DFT (LDA) gives orthorhombic CoFe2Pt4Ni5 in Pmm2, no. 25 a volume of 11.9 Å³ per atom.
PET-OMat-S (machine-learned potential) gives rhombohedral Mn2NiAuAs2 in R3m, no. 160 a formation energy of -0.06 eV per atom.
DFT-PBE gives body-centered cubic Ir a density of states within about 0.2 eV of the Fermi level of 1.593 states/eV per atom, a mean Fermi velocity of 4.202 10⁵ m/s, a spin polarisation near the Fermi level of -20.99 %, a largest spin moment on one atom of 0.582 μB and an energy relative to the fcc structure of 624.3 meV/atom.
GFN1-xTB (tight binding) predicts that monoclinic ScGa3O6 in Cm, no. 8 (+1% biaxial strain in the (001) plane) has an energy relative to the unstrained cell of 1.579 meV/atom and a mean in-plane stress, positive in tension of 2.317 GPa.
optB88-vdW gives Sn2CS2 in I4/mmm (remark: doubtful: it includes the strain energy of another functional's geometry) a formation energy of 0.49 eV per atom.
DFT-PBEsol predicts that monoclinic YScGa6N8 in C2/m, no. 12 has a volume of 10.4 Å³ per atom.
DFT-r2SCAN gives cubic Fe4N in Pm-3m, no. 221 (remark: doubtful: it includes the strain energy of another functional's geometry) a formation energy of -0.02 eV per atom. In the lab, it shows a formation enthalpy of -0.0217 eV/atom (298 K).
PBE+D3(BJ) gives Rb6AuCuO2 in P-6m2 (remark: doubtful) an electron effective mass of 0.58 electron masses.
PBE0@PBE predicts that orthorhombic BaSnO3 in Imma, no. 74 (started as Imma) has a calculated band gap of 3.32 eV. When BaSnO3 (perovskite, Pm-3m) is measured, the band gap is 3.0 eV (approximate).
HSE06@PBE predicts that orthorhombic ZrHf3O8 in C222, no. 21 (+2% biaxial strain in the (010) plane) has a calculated smallest direct gap of 5.942 eV.
r²SCAN+D3(BJ) predicts that monoclinic AsNbS4 in Cm, no. 8 has a volume of 20.9 Å³ per atom.
DFT (LDA) gives cubic Cs3Bi in Fm-3m, no. 225 (at 2 GPa) a bulk modulus of 23 GPa.
DFT-PBEsol predicts that monoclinic Sc2InAl3Mg3O12 in Cm, no. 8 (+1.5% biaxial strain in the (001) plane) (remark: doubtful) has a hole mass (harmonic mean over directions) of 2.273 m_e.
DFT-r2SCAN gives rhombohedral Zn2SnGeO6 in R3, no. 146 (+2.25% biaxial strain in the (0001) plane, other dimensions held) a calculated smallest direct gap of 2.293 eV.
DFT-r2SCAN gives tetragonal Pb3Hf2ZrO9 in P4/mmm, no. 123 a volume of 14.1 Å³ per atom.
DFT-PBE predicts that hexagonal Ta2NbN3 in P-6m2, no. 187 (+1.6% uniaxial strain along [1-100]) has a density of states within about 0.2 eV of the Fermi level of 0.054 states/eV per atom, an energy relative to the unstrained cell of 4.615 meV/atom and a uniaxial stress, positive in tension of 8.369 GPa.